Relaxed structures from a DFT study of interstitial O at the coincidence interface of C54 TiSi2(001) with N-terminated TiN(111)

They can include metastable forms and reference structures, such as a clean host or a free molecule. Learned potentials proposed many of the starting structures, and made any amorphous part.

A periodic cell (N76OSi80Ti97), relaxed in r2SCAN with the first 59 atoms held:
254
Lattice="11.873 4.1324 0 2.3153 12.3972 0 0.3063 0.0938 21.0042" pbc="T T T"
Ti 1.578 0.713 17.341
Ti 7.681 5.336 17.333
Ti 9.275 7.725 17.336
Ti 6.421 7.929 17.324
Ti 3.5 8.15 17.324
Ti 5.175 10.5 17.3
Ti 6.746 12.921 17.267
Ti 6.043 2.951 17.36
Ti 3.167 3.127 17.389
Ti 10.599 5.1 17.385
Ti 4.798 5.538 17.368
Ti 1.856 5.755 17.435
Ti 12.162 7.48 17.368
Ti 10.864 10.109 17.398
Ti 7.993 10.312 17.367
Ti 2.295 10.737 17.427
Ti 12.488 12.507 17.434
Ti 9.603 12.75 17.401
Ti 11.27 15.127 17.386
N 4.554 2.164 18.408
N 10.671 6.753 18.432
N 7.794 7.007 18.414
N 2.052 7.411 18.446
N 1.678 2.338 18.463
N 6.182 4.607 18.523
N 6.521 9.55 18.486
N 5.36 12.186 18.52
N 9.073 4.479 18.644
N 9.327 9.389 18.632
N 3.772 9.729 18.599
N 10.901 11.841 18.568
N 8.017 12.063 18.587
N 9.78 14.42 18.577
N 14.333 16.489 18.624
N 12.162 9.112 18.674
N 12.675 14.261 18.685
N 3.288 4.793 19.037
N 4.884 7.175 19.005
Ti 4.228 11.303 19.947
Si 6.691 12.444 19.869
Si 4.202 8.616 19.964
Ti 9.151 11.1 19.983
Si 9.044 5.598 20.117
Ti 6.818 7.095 20.14
Ti 11.35 15.359 20.13
Si 1.913 1.937 20.195
Ti 4.386 2.995 20.168
Si 6.701 4.378 20.225
Si 4.327 5.831 20.167
Ti 11.506 7.205 20.189
Si 9.211 8.439 20.199
Si 6.61 9.917 20.213
Si 9.079 14.273 20.209
Si 11.72 4.642 20.271
Ti 1.909 7.104 20.342
Si 11.635 9.757 20.302
Si 11.436 12.152 20.262
Si 13.279 13.705 20.264
Si 2.072 4.324 20.4
Ti 2.787 9.044 1.192
Ti 7.584 9.039 1.246
Si 7.553 11.793 1.212
Ti 5.235 13.226 1.168
Ti 9.973 4.924 1.287
Ti 5.223 4.964 1.294
Si 5.191 7.686 1.295
Si 9.975 10.412 1.346
Si 5.198 10.547 1.264
Si 2.749 11.755 1.271
Ti 9.929 13.175 1.271
Si 12.336 14.647 1.347
Si 0.548 2.241 1.405
Si 5.27 2.231 1.397
Si 7.546 3.52 1.37
Si 2.882 3.566 1.392
Si 2.921 6.307 1.361
Si 7.682 6.332 1.36
Si 9.938 7.632 1.384
Ti 12.391 9.071 1.453
Si 12.273 11.747 1.514
Ti 0.496 0.774 3.446
Si 2.899 2.169 3.429
Si 5.28 6.347 3.444
Si 7.608 7.644 3.45
Si 2.8 7.679 3.43
Ti 5.22 9.08 3.388
Si 2.876 10.446 3.409
Si 7.642 10.46 3.352
Si 5.157 11.836 3.358
Ti 7.568 13.171 3.446
Si 5.171 3.538 3.501
Si 9.914 3.541 3.488
Ti 2.859 4.94 3.501
Ti 7.6 4.923 3.509
Si 10.025 6.322 3.479
Si 12.326 7.643 3.511
Ti 10.011 9.038 3.502
Si 9.973 11.767 3.486
Ti 12.329 13.219 3.52
Si 9.957 14.587 3.5
Si 12.406 10.468 3.587
Si 3.976 1.477 5.549
Si 6.459 8.387 5.505
Si 4.002 9.729 5.524
Si 8.757 9.782 5.519
Ti 6.43 11.17 5.461
Si 4.029 12.469 5.524
Ti 1.64 2.839 5.597
Si 8.802 4.22 5.643
Si 11.108 5.42 5.557
Si 6.312 5.547 5.627
Ti 4.071 7.044 5.583
Si 11.257 8.438 5.649
Si 1.814 8.468 5.607
Si 8.818 12.529 5.591
Ti 13.5 15.204 5.601
Ti 6.35 2.848 5.71
Si 4.011 4.262 5.691
Si 1.677 5.55 5.651
Ti 8.825 6.959 5.664
Si 11.091 13.837 5.685
Ti 11.179 11.063 5.757
Si 10.997 6.821 7.488
Si 6.319 9.769 7.516
Si 2.342 1.374 7.55
Si 8.396 8.53 7.578
Ti 4.027 11.123 7.634
Si 11.282 4.117 7.734
Ti 6.365 7.012 7.7
Ti 8.76 11.046 7.709
Si 13.145 11.35 7.651
Si 4.612 2.885 7.804
Si 2.168 4.03 7.763
Si 3.616 6.05 7.819
Si 4.297 8.55 7.838
Si 11.004 12.529 7.834
Si 8.815 13.758 7.823
Ti 11.113 15.242 7.83
Si 6.575 4.406 7.892
Si 8.711 5.513 7.854
Si 6.41 12.148 7.872
Si 13.444 14.007 7.895
Si 11.374 9.582 8.031
O 1.793 1.557 9.18
Si 8.129 7.052 9.549
Si 9.551 9.313 9.508
Si 3.273 9.731 9.567
Ti 1.883 5.772 9.846
Si 5.767 8.189 9.844
Si 7.398 10.859 9.828
Ti 10.467 5.124 9.939
Ti 12.162 7.539 9.906
Si 3.892 12.357 9.91
Ti 6.079 2.915 10.015
Ti 3.157 3.031 10.012
Ti 4.939 5.522 9.976
Ti 12.532 12.603 9.97
Ti 9.656 12.653 10.005
Si 11.313 15.158 10.274
N 6.54 9.556 10.767
N 12.015 4.225 11.013
N 3.332 4.839 11.026
N 4.569 2.216 11.146
N 10.723 6.753 11.101
N 4.997 7.231 11.113
N 1.988 7.427 11.093
N 12.325 9.145 11.123
N 8.088 11.912 11.099
N 9.113 4.3 11.2
N 6.21 4.577 11.163
N 7.845 6.987 11.242
N 9.419 9.376 11.227
N 11.021 11.819 11.156
N 5.135 12.241 11.175
N 12.545 14.219 11.209
N 9.831 14.397 11.156
N 1.685 2.546 11.289
N 3.601 9.801 11.261
Ti 3.07 1.494 12.349
Ti 9.259 6.04 12.333
Ti 3.36 6.523 12.263
Ti 10.844 8.412 12.305
Ti 12.332 10.824 12.304
Ti 6.559 11.32 12.328
Ti 8.203 13.653 12.332
Ti 7.529 3.691 12.405
Ti 4.66 3.921 12.405
Ti 1.872 4.171 12.398
Ti 12.129 5.858 12.366
Ti 6.341 6.222 12.381
Ti 7.928 8.655 12.362
Ti 4.984 8.871 12.394
Ti 2.102 9.049 12.358
Ti 9.546 11.041 12.377
Ti 3.714 11.478 12.416
Ti 11.09 13.431 12.483
Ti 12.832 15.812 12.451
N 1.565 0.765 13.644
N 6.054 2.932 13.62
N 3.177 3.166 13.648
N 10.596 5.11 13.619
N 7.711 5.319 13.631
N 4.785 5.561 13.613
N 1.909 5.798 13.63
N 12.191 7.527 13.625
N 9.303 7.717 13.598
N 6.41 7.93 13.588
N 3.512 8.141 13.604
N 10.899 10.097 13.634
N 8.001 10.322 13.575
N 5.131 10.533 13.597
N 12.5 12.483 13.646
N 9.606 12.713 13.641
N 6.738 12.937 13.606
N 2.259 10.724 13.662
N 11.274 15.116 13.671
Ti 7.769 6.982 14.84
Ti 4.919 7.195 14.836
Ti 6.515 9.586 14.847
Ti 8.138 11.962 14.826
Ti 5.24 12.189 14.833
Ti 4.561 2.229 14.856
Ti 1.673 2.446 14.886
Ti 11.929 4.161 14.916
Ti 9.075 4.382 14.878
Ti 6.179 4.593 14.917
Ti 3.31 4.836 14.907
Ti 10.666 6.768 14.875
Ti 2.029 7.405 14.915
Ti 12.279 9.174 14.889
Ti 9.396 9.391 14.853
Ti 3.634 9.827 14.862
Ti 11.017 11.775 14.935
Ti 12.654 14.163 14.913
Ti 9.768 14.387 14.888
N 3.059 1.49 16.08
N 7.574 3.649 16.123
N 4.666 3.881 16.129
N 1.797 4.107 16.139
N 12.066 5.825 16.116
N 9.183 6.048 16.119
N 6.272 6.253 16.113
N 10.783 8.46 16.111
N 7.89 8.653 16.079
N 5.021 8.846 16.073
N 9.497 11.056 16.144
N 6.641 11.25 16.051
N 3.767 11.461 16.127
N 8.259 13.669 16.082
N 3.404 6.475 16.151
N 2.136 9.079 16.154
N 12.395 10.832 16.169
N 11.13 13.451 16.157
N 12.771 15.822 16.154

A periodic cell (N76OSi80Ti97), relaxed in r2SCAN with the first 59 atoms held:
254
Lattice="11.873 4.1324 0 2.3153 12.3972 0 0.3063 0.0938 21.0042" pbc="T T T"
Ti 1.578 0.713 17.341
Ti 7.681 5.336 17.333
Ti 9.275 7.725 17.336
Ti 6.421 7.929 17.324
Ti 3.5 8.15 17.324
Ti 5.175 10.5 17.3
Ti 6.746 12.921 17.267
Ti 6.043 2.951 17.36
Ti 3.167 3.127 17.389
Ti 10.599 5.1 17.385
Ti 4.798 5.538 17.368
Ti 1.856 5.755 17.435
Ti 12.162 7.48 17.368
Ti 10.864 10.109 17.398
Ti 7.993 10.312 17.367
Ti 2.295 10.737 17.427
Ti 12.488 12.507 17.434
Ti 9.603 12.75 17.401
Ti 11.27 15.127 17.386
N 4.554 2.164 18.408
N 10.671 6.753 18.432
N 7.794 7.007 18.414
N 2.052 7.411 18.446
N 1.678 2.338 18.463
N 6.182 4.607 18.523
N 6.521 9.55 18.486
N 5.36 12.186 18.52
N 9.073 4.479 18.644
N 9.327 9.389 18.632
N 3.772 9.729 18.599
N 10.901 11.841 18.568
N 8.017 12.063 18.587
N 9.78 14.42 18.577
N 14.333 16.489 18.624
N 12.162 9.112 18.674
N 12.675 14.261 18.685
N 3.288 4.793 19.037
N 4.884 7.175 19.005
Ti 4.228 11.303 19.947
Si 6.691 12.444 19.869
Si 4.202 8.616 19.964
Ti 9.151 11.1 19.983
Si 9.044 5.598 20.117
Ti 6.818 7.095 20.14
Ti 11.35 15.359 20.13
Si 1.913 1.937 20.195
Ti 4.386 2.995 20.168
Si 6.701 4.378 20.225
Si 4.327 5.831 20.167
Ti 11.506 7.205 20.189
Si 9.211 8.439 20.199
Si 6.61 9.917 20.213
Si 9.079 14.273 20.209
Si 11.72 4.642 20.271
Ti 1.909 7.104 20.342
Si 11.635 9.757 20.302
Si 11.436 12.152 20.262
Si 13.279 13.705 20.264
Si 2.072 4.324 20.4
Ti 2.783 9.042 1.187
Ti 7.578 9.044 1.243
Si 7.545 11.803 1.215
Ti 5.228 13.234 1.172
Ti 9.966 4.926 1.277
Ti 5.218 4.969 1.3
Si 5.185 7.691 1.293
Si 9.965 10.416 1.341
Si 5.199 10.554 1.261
Si 2.748 11.75 1.257
Ti 9.923 13.179 1.267
Si 12.327 14.654 1.33
Si 5.262 2.235 1.401
Si 0.544 2.252 1.404
Si 7.537 3.526 1.365
Si 2.876 3.565 1.397
Si 2.914 6.301 1.356
Si 7.672 6.336 1.359
Si 9.929 7.627 1.38
Ti 12.385 9.067 1.459
Si 12.269 11.741 1.497
Ti 0.483 0.766 3.413
Si 2.803 7.682 3.415
Si 7.571 7.654 3.439
Ti 5.207 9.092 3.383
Si 2.871 10.451 3.393
Si 7.625 10.469 3.351
Si 5.137 11.84 3.354
Si 2.88 2.193 3.456
Si 5.142 3.541 3.506
Si 9.879 3.533 3.457
Ti 7.568 4.928 3.501
Ti 2.841 4.951 3.503
Si 10.007 6.318 3.476
Si 5.248 6.365 3.462
Si 12.288 7.632 3.535
Ti 9.986 9.049 3.484
Si 9.942 11.777 3.477
Ti 7.536 13.187 3.459
Ti 12.296 13.227 3.475
Si 9.922 14.595 3.49
Si 12.391 10.485 3.57
Si 11.107 5.322 5.501
Si 6.433 8.411 5.51
Si 1.793 8.54 5.503
Si 3.996 9.775 5.519
Si 8.749 9.785 5.527
Ti 6.406 11.181 5.461
Si 4.055 12.514 5.524
Si 3.921 1.46 5.624
Ti 1.597 2.827 5.647
Si 8.764 4.195 5.623
Si 1.606 5.498 5.622
Si 6.29 5.567 5.626
Ti 4.011 7.069 5.63
Si 11.259 8.575 5.634
Si 8.788 12.529 5.584
Si 11.078 13.844 5.644
Ti 13.469 15.187 5.564
Ti 6.327 2.861 5.714
Si 3.963 4.262 5.715
Ti 8.766 6.954 5.654
Ti 11.163 11.111 5.719
Si 10.891 6.877 7.1
Si 1.687 7.184 7.443
Si 6.312 9.797 7.525
Si 8.425 8.524 7.604
Ti 3.977 11.198 7.65
Si 11.144 3.978 7.738
Ti 6.343 7.048 7.701
Ti 8.696 11.072 7.705
Si 4.58 2.841 7.796
Si 2.092 3.997 7.83
Si 8.657 5.481 7.828
Si 3.805 5.915 7.813
Si 6.378 12.22 7.832
Si 11.032 12.566 7.781
Si 8.813 13.731 7.823
Si 13.423 13.933 7.83
Ti 11.061 15.214 7.821
Si 2.259 1.467 7.939
Si 6.521 4.419 7.888
Si 4.284 8.598 7.857
Si 11.425 10.191 8.286
O 11.361 6.613 8.645
Si 8.105 7.01 9.542
Si 9.553 9.388 9.502
Si 3.224 9.757 9.577
Ti 1.909 5.785 9.83
Si 5.758 8.208 9.849
Si 7.378 10.874 9.829
Ti 10.531 5.167 9.945
Si 3.912 12.287 9.925
Ti 12.565 12.545 9.912
Ti 6.106 2.905 10.004
Ti 3.204 3.047 9.991
Ti 4.983 5.536 10.003
Ti 9.678 12.639 9.999
Ti 12.187 7.562 10.08
Si 11.333 15.154 10.273
N 6.54 9.563 10.774
N 12.033 4.224 11.017
N 3.356 4.837 11.03
N 4.593 2.211 11.141
N 5.007 7.241 11.122
N 2.01 7.422 11.09
N 8.098 11.913 11.098
N 1.689 2.487 11.182
N 9.137 4.295 11.187
N 6.234 4.57 11.167
N 10.73 6.768 11.194
N 7.858 6.98 11.24
N 12.35 9.165 11.174
N 9.424 9.377 11.227
N 11.031 11.82 11.179
N 5.149 12.218 11.173
N 12.55 14.202 11.197
N 9.84 14.384 11.154
N 3.606 9.801 11.27
Ti 3.081 1.498 12.323
Ti 3.371 6.519 12.263
Ti 2.102 9.045 12.344
Ti 12.349 10.82 12.314
Ti 6.573 11.319 12.34
Ti 8.213 13.65 12.329
Ti 7.545 3.686 12.402
Ti 4.683 3.913 12.405
Ti 1.898 4.151 12.4
Ti 12.138 5.852 12.398
Ti 9.257 6.03 12.357
Ti 6.349 6.221 12.392
Ti 10.831 8.434 12.369
Ti 7.933 8.65 12.356
Ti 4.989 8.87 12.398
Ti 9.547 11.04 12.377
Ti 3.723 11.475 12.427
Ti 11.102 13.426 12.476
Ti 12.836 15.806 12.452
N 1.58 0.761 13.647
N 6.065 2.927 13.621
N 3.188 3.154 13.64
N 10.604 5.101 13.627
N 7.715 5.312 13.637
N 4.793 5.558 13.614
N 1.919 5.789 13.627
N 12.209 7.522 13.635
N 9.303 7.713 13.609
N 6.414 7.93 13.593
N 3.516 8.138 13.603
N 10.906 10.105 13.647
N 8.007 10.318 13.578
N 5.137 10.531 13.604
N 12.508 12.487 13.649
N 9.614 12.712 13.64
N 6.746 12.935 13.604
N 2.264 10.719 13.662
N 11.283 15.112 13.671
Ti 4.563 2.224 14.846
Ti 7.775 6.983 14.841
Ti 4.922 7.192 14.841
Ti 6.521 9.588 14.849
Ti 8.146 11.962 14.834
Ti 5.245 12.189 14.834
Ti 1.682 2.439 14.893
Ti 11.933 4.155 14.92
Ti 9.084 4.377 14.881
Ti 6.184 4.591 14.917
Ti 3.313 4.83 14.9
Ti 10.675 6.762 14.879
Ti 2.034 7.404 14.913
Ti 12.291 9.169 14.898
Ti 9.4 9.39 14.86
Ti 3.636 9.824 14.864
Ti 11.021 11.77 14.931
Ti 12.659 14.161 14.916
Ti 9.771 14.387 14.889
N 3.064 1.488 16.082
N 7.577 3.649 16.124
N 4.67 3.879 16.128
N 1.802 4.104 16.14
N 12.07 5.822 16.118
N 9.185 6.046 16.121
N 6.275 6.252 16.113
N 3.405 6.471 16.149
N 10.787 8.457 16.113
N 7.892 8.653 16.081
N 5.024 8.845 16.073
N 9.5 11.057 16.147
N 6.644 11.249 16.052
N 3.771 11.46 16.128
N 8.261 13.669 16.082
N 2.138 9.076 16.154
N 12.398 10.831 16.17
N 11.132 13.449 16.158
N 12.773 15.82 16.157

A periodic cell (N76OSi80Ti97), relaxed in r2SCAN with the first 59 atoms held:
254
Lattice="11.873 4.1324 0 2.3153 12.3972 0 0.3063 0.0938 21.0042" pbc="T T T"
Ti 1.578 0.713 17.341
Ti 7.681 5.336 17.333
Ti 9.275 7.725 17.336
Ti 6.421 7.929 17.324
Ti 3.5 8.15 17.324
Ti 5.175 10.5 17.3
Ti 6.746 12.921 17.267
Ti 6.043 2.951 17.36
Ti 3.167 3.127 17.389
Ti 10.599 5.1 17.385
Ti 4.798 5.538 17.368
Ti 1.856 5.755 17.435
Ti 12.162 7.48 17.368
Ti 10.864 10.109 17.398
Ti 7.993 10.312 17.367
Ti 2.295 10.737 17.427
Ti 12.488 12.507 17.434
Ti 9.603 12.75 17.401
Ti 11.27 15.127 17.386
N 4.554 2.164 18.408
N 10.671 6.753 18.432
N 7.794 7.007 18.414
N 2.052 7.411 18.446
N 1.678 2.338 18.463
N 6.182 4.607 18.523
N 6.521 9.55 18.486
N 5.36 12.186 18.52
N 9.073 4.479 18.644
N 9.327 9.389 18.632
N 3.772 9.729 18.599
N 10.901 11.841 18.568
N 8.017 12.063 18.587
N 9.78 14.42 18.577
N 14.333 16.489 18.624
N 12.162 9.112 18.674
N 12.675 14.261 18.685
N 3.288 4.793 19.037
N 4.884 7.175 19.005
Ti 4.228 11.303 19.947
Si 6.691 12.444 19.869
Si 4.202 8.616 19.964
Ti 9.151 11.1 19.983
Si 9.044 5.598 20.117
Ti 6.818 7.095 20.14
Ti 11.35 15.359 20.13
Si 1.913 1.937 20.195
Ti 4.386 2.995 20.168
Si 6.701 4.378 20.225
Si 4.327 5.831 20.167
Ti 11.506 7.205 20.189
Si 9.211 8.439 20.199
Si 6.61 9.917 20.213
Si 9.079 14.273 20.209
Si 11.72 4.642 20.271
Ti 1.909 7.104 20.342
Si 11.635 9.757 20.302
Si 11.436 12.152 20.262
Si 13.279 13.705 20.264
Si 2.072 4.324 20.4
Ti 2.783 9.034 1.188
Ti 7.579 9.036 1.235
Si 5.184 10.548 1.237
Si 2.755 11.755 1.248
Si 7.556 11.8 1.198
Ti 5.235 13.238 1.155
Ti 9.972 4.925 1.28
Ti 5.222 4.963 1.301
Si 5.184 7.675 1.276
Si 9.968 10.412 1.336
Ti 9.934 13.178 1.268
Si 12.331 14.657 1.33
Si 5.268 2.234 1.396
Si 0.549 2.263 1.397
Si 7.543 3.524 1.365
Si 2.879 3.572 1.4
Si 2.914 6.287 1.361
Si 7.678 6.33 1.36
Si 9.935 7.631 1.378
Ti 12.386 9.067 1.46
Si 12.275 11.734 1.499
Ti 5.239 9.079 3.337
Si 7.663 10.461 3.323
Si 5.161 11.843 3.306
Ti 0.477 0.786 3.393
Si 2.889 2.173 3.431
Si 7.597 7.647 3.444
Si 2.817 7.665 3.415
Si 2.865 10.453 3.367
Ti 7.562 13.18 3.444
Si 5.173 3.534 3.509
Si 9.909 3.54 3.479
Ti 2.847 4.936 3.53
Ti 7.596 4.922 3.507
Si 10.002 6.324 3.468
Si 5.273 6.358 3.46
Si 12.304 7.64 3.546
Ti 10.001 9.043 3.486
Si 9.966 11.77 3.479
Ti 12.312 13.228 3.472
Si 9.959 14.593 3.484
Si 12.394 10.474 3.577
Si 4.035 9.717 5.412
Ti 6.426 11.159 5.391
Si 4.073 12.534 5.4
Si 11.125 5.464 5.528
Si 6.445 8.393 5.496
Si 1.795 8.54 5.497
Si 8.761 9.786 5.531
Si 3.989 1.48 5.597
Si 8.817 4.241 5.641
Si 1.548 5.427 5.642
Si 6.327 5.561 5.622
Ti 4.021 7.025 5.632
Si 8.819 12.536 5.586
Si 11.115 13.853 5.649
Ti 13.537 15.242 5.598
Ti 1.629 2.793 5.65
Ti 6.39 2.866 5.7
Si 4.028 4.247 5.708
Ti 8.812 6.977 5.662
Si 11.185 8.467 5.659
Ti 11.181 11.08 5.736
Si 1.707 7.17 7.427
Ti 4.082 11.157 7.406
Si 11.091 6.843 7.493
Si 6.361 9.824 7.504
Si 8.408 8.545 7.614
Si 6.46 12.341 7.618
Si 11.246 4.203 7.686
Ti 6.365 7.027 7.694
Ti 8.713 11.075 7.724
Si 4.628 2.954 7.807
Si 8.754 5.525 7.84
Si 3.789 5.805 7.811
Si 4.322 8.605 7.767
Si 11.035 12.593 7.777
Si 8.812 13.765 7.828
Si 13.448 13.886 7.773
Ti 11.147 15.248 7.823
Si 1.762 3.958 7.898
Si 6.623 4.413 7.89
Si 2.239 1.412 7.958
Si 11.451 10.236 8.304
O 3.783 11.135 9.315
Si 9.651 9.262 9.505
Si 8.076 7.01 9.551
Si 3.246 9.577 9.692
Ti 1.893 5.81 9.83
Si 5.697 8.236 9.829
Ti 10.485 5.132 9.937
Si 7.469 10.812 9.861
Ti 12.591 12.583 9.89
Ti 6.099 2.91 10.016
Ti 3.175 3.091 9.984
Ti 4.985 5.547 9.997
Ti 12.071 7.628 9.955
Ti 9.685 12.645 9.997
Si 3.913 12.641 10.067
Si 11.338 15.148 10.281
N 6.531 9.566 10.773
N 3.343 4.846 11.025
N 4.578 2.223 11.128
N 1.656 2.469 11.128
N 12.008 4.245 11.079
N 10.691 6.753 11.124
N 4.998 7.244 11.127
N 2.009 7.428 11.102
N 12.326 9.166 11.142
N 8.098 11.916 11.108
N 9.123 4.293 11.204
N 6.226 4.574 11.17
N 7.845 6.983 11.246
N 9.394 9.388 11.221
N 11.028 11.832 11.181
N 5.153 12.259 11.224
N 12.551 14.206 11.219
N 9.841 14.394 11.153
N 3.604 9.771 11.373
Ti 3.085 1.528 12.342
Ti 9.252 6.035 12.34
Ti 3.36 6.507 12.274
Ti 10.82 8.423 12.339
Ti 12.338 10.816 12.302
Ti 6.564 11.331 12.345
Ti 8.204 13.658 12.327
Ti 7.535 3.686 12.412
Ti 4.666 3.921 12.4
Ti 1.865 4.142 12.367
Ti 12.122 5.886 12.381
Ti 6.34 6.221 12.393
Ti 7.928 8.65 12.365
Ti 4.993 8.853 12.435
Ti 2.082 9.038 12.38
Ti 9.542 11.034 12.38
Ti 3.716 11.471 12.447
Ti 11.089 13.43 12.484
Ti 12.839 15.819 12.461
N 1.565 0.774 13.647
N 6.057 2.931 13.621
N 3.175 3.168 13.639
N 10.596 5.111 13.623
N 7.712 5.316 13.638
N 4.786 5.558 13.618
N 1.908 5.783 13.619
N 12.196 7.531 13.621
N 9.298 7.715 13.606
N 6.414 7.923 13.607
N 3.511 8.129 13.623
N 10.9 10.101 13.64
N 8.001 10.322 13.579
N 5.135 10.535 13.616
N 9.607 12.713 13.64
N 6.737 12.943 13.606
N 2.256 10.721 13.679
N 12.496 12.48 13.658
N 11.278 15.115 13.675
Ti 4.559 2.228 14.847
Ti 7.771 6.983 14.845
Ti 8.142 11.967 14.833
Ti 5.239 12.195 14.842
Ti 1.672 2.445 14.889
Ti 11.926 4.162 14.926
Ti 9.076 4.377 14.886
Ti 6.178 4.591 14.918
Ti 3.305 4.828 14.894
Ti 10.667 6.767 14.875
Ti 4.919 7.187 14.854
Ti 2.028 7.4 14.924
Ti 12.283 9.168 14.884
Ti 9.396 9.394 14.86
Ti 6.519 9.591 14.856
Ti 3.634 9.826 14.875
Ti 11.017 11.773 14.935
Ti 12.651 14.162 14.922
Ti 9.765 14.389 14.893
N 3.059 1.493 16.081
N 7.573 3.649 16.127
N 4.665 3.881 16.128
N 1.797 4.107 16.139
N 12.066 5.826 16.118
N 9.185 6.047 16.122
N 6.275 6.25 16.117
N 10.784 8.459 16.112
N 7.893 8.653 16.083
N 5.023 8.844 16.079
N 9.497 11.057 16.148
N 6.641 11.252 16.053
N 3.768 11.463 16.131
N 8.257 13.671 16.083
N 3.401 6.468 16.151
N 2.133 9.074 16.157
N 12.393 10.829 16.17
N 11.128 13.45 16.16
N 12.77 15.822 16.159
